Simulation summary

monoclinic Ga2O3, As_Ga, octahedral Ga site, charge +2, no free-carrier scattering, 1e20 defects/cm³ / HSE06 (partly with r²SCAN force constants) + T-matrix and Boltzmann transport (remark: the same calculation in r2SCAN missed its lab check on dopants that give free carriers; the longest shear waves are probably too slow) / ⟨τ_ph-def⁻¹⟩ at 1 THz (mass difference only): 0.00045 ns⁻¹
cubic BP, Cl_P, charge +2, no free-carrier scattering, 1e20 defects/cm³ / r²SCAN + T-matrix and Boltzmann transport (remark: this method missed its lab check on dopants that give free carriers) / ⟨τ_ph-def⁻¹⟩ at 1.5 THz (mass difference only): 0.00073 ns⁻¹ / ⟨τ_ph-def⁻¹⟩ at 2 THz (mass difference only): 0.0024 ns⁻¹ / ⟨τ_ph-def⁻¹⟩ at 3 THz (mass difference only): 0.013 ns⁻¹ / ⟨τ_ph-def⁻¹⟩ at 4 THz (mass difference only): 0.048 ns⁻¹ / ⟨τ_ph-def⁻¹⟩ at 6 THz (mass difference only): 0.43 ns⁻¹ / ⟨τ_ph-def⁻¹⟩ at 8 THz (mass difference only): 2.5 ns⁻¹
zinc-blende GaAs in F-43m, Cl on As's site, charge +2, no free-carrier scattering, 1e20 defects/cm³ / r²SCAN + T-matrix and Boltzmann transport (remark: this method missed its lab check on dopants that give free carriers; rough, as a distortion around the defect is nearly unstable) / ⟨τ_ph-def⁻¹⟩ at 0.5 THz (mass difference only): 0.0034 ns⁻¹ / ⟨τ_ph-def⁻¹⟩ at 1 THz (mass difference only): 0.060 ns⁻¹ / ⟨τ_ph-def⁻¹⟩ at 1.5 THz (mass difference only): 0.38 ns⁻¹ / ⟨τ_ph-def⁻¹⟩ at 2 THz (mass difference only): 2.2 ns⁻¹ / ⟨τ_ph-def⁻¹⟩ at 3 THz (mass difference only): 8.2 ns⁻¹ / ⟨τ_ph-def⁻¹⟩ at 4 THz (mass difference only): 2.7 ns⁻¹
diamond-cubic Ge in Fd-3m, O on Ge's site, charge -2, O relaxed off the site, like an interstitial beside a vacancy, no free-carrier scattering, 1e20 defects/cm³ / HSE06 (partly with r²SCAN force constants) + T-matrix and Boltzmann transport (remark: the same calculation in r2SCAN missed its lab check on dopants that give free carriers; rough, as its electronic state depends on the k-points; rough, as an atom is too loosely held to be harmonic; rough, as it relaxed to another structure than r2SCAN's; that move may be an artifact of one k-point) / ⟨τ_ph-def⁻¹⟩ at 0.5 THz (mass difference only): 0.0062 ns⁻¹ / ⟨τ_ph-def⁻¹⟩ at 1 THz (mass difference only): 0.10 ns⁻¹ / ⟨τ_ph-def⁻¹⟩ at 1.5 THz (mass difference only): 0.57 ns⁻¹ / ⟨τ_ph-def⁻¹⟩ at 2 THz (mass difference only): 3.3 ns⁻¹ / ⟨τ_ph-def⁻¹⟩ at 3 THz (mass difference only): 23 ns⁻¹ / ⟨τ_ph-def⁻¹⟩ at 4 THz (mass difference only): 40 ns⁻¹